[HISS] Ge on Si's site near the interface of SiO2 on Si0.5Ge0.5(001) strained to Si, 2.2 Å into the amorphous SiO2 from interface 1, at a site bonded to 4 O (remark: one site in one model; shallow levels aren't counted): stable charge across the gap of Si0.5Ge0.5 = 0.00 e
[HISS] Si dangling bond (backed by one Ge, one O and one Si) with P in place of the Si near the interface of HfO2/SiO2 on Si0.5Ge0.5(001) strained to Si, 0.4 Å into the Si0.5Ge0.5 from interface 4, the lower (001) face of Si0.5Ge0.5 against SiO2 (remark: one site in one model; shallow levels aren't counted): stable charge across the gap of Si0.5Ge0.5 = 0.00 e